Crystal  Space group  Theory  Average volume per atom [A^3/atom]
AgSeCl5  No. 15  r2SCAN+rVV10  26